Simulation summary

Within strained cells' levels (r2SCAN, without spin-orbit coupling), BaMg2P2 (space group P-3m1) is found to have a CBM deformation potential E_def of 3.4 eV.
Na2SiS3 (space group Cmc21, No. 36) was studied in strained cells' levels (r2SCAN, without spin-orbit coupling), where its CBM deformation potential E_def equals 0.8 eV.
Within strained cells' levels (r2SCAN, without spin-orbit coupling), ordered MgSn0.5Ge0.5N2 (space group Pmn21, No. 31) is found to have a CBM deformation potential E_def of 3.6 eV.
Within strained cells' levels (r2SCAN, without spin-orbit coupling), Ag2MgGeSe4 (space group I-4) is found to have a CBM deformation potential E_def of 4.3 eV.
Cu2CdSiSe2S2 (space group C2) was studied in strained cells' levels (r2SCAN, without spin-orbit coupling), where its CBM deformation potential E_def equals 6.0 eV.
chalcopyrite AgGaSe2 (space group I-42d, No. 122) was studied in strained cells' levels (r2SCAN, without spin-orbit coupling), where its CBM deformation potential E_def equals 5.4 eV.
ordered Ga0.2Al0.8Sb (space group Imm2, No. 44) was studied in strained cells' levels (r2SCAN, without spin-orbit coupling), where its CBM deformation potential E_def equals 3.1 eV.
Cd4BeSe5 (space group I-4, No. 82) was studied in strained cells' levels (r2SCAN, without spin-orbit coupling), where its CBM deformation potential E_def equals 4.3 eV.
Ba2ZnAs2 (space group Ibam, No. 72) was studied in strained cells' levels (r2SCAN, without spin-orbit coupling), where its CBM deformation potential E_def equals 2.3 eV.
K2SO3 (space group P-3m1, No. 164) was studied in strained cells' levels (r2SCAN, without spin-orbit coupling), where its CBM deformation potential E_def equals 0.5 eV.
Within strained cells' levels (r2SCAN, without spin-orbit coupling), Au2TeS (space group Cm) is found to have a CBM deformation potential E_def of 0.4 eV.
Within strained cells' levels (r2SCAN, without spin-orbit coupling), BiIrS (space group P213, No. 198) is found to have a CBM deformation potential E_def of 4.5 eV.
Within strained cells' levels (r2SCAN, without spin-orbit coupling), BeSnP2 (space group I-42d) is found to have a CBM deformation potential E_def of 2.0 eV.
Within strained cells' levels (r2SCAN, without spin-orbit coupling), InTeS (space group P21, No. 4) (temperature: 900, bands: hse06, carriers: electrons, doping: 19) is found to have a CBM deformation potential E_def of 1.7 eV.
Bi3ScSe6 (space group P21/m, No. 11) was studied in strained cells' levels (r2SCAN, without spin-orbit coupling), where its CBM deformation potential E_def equals 1.6 eV.
Cd4GeSe6 (space group Cc, No. 9) was studied in strained cells' levels (r2SCAN, without spin-orbit coupling), where its CBM deformation potential E_def equals 0.8 eV.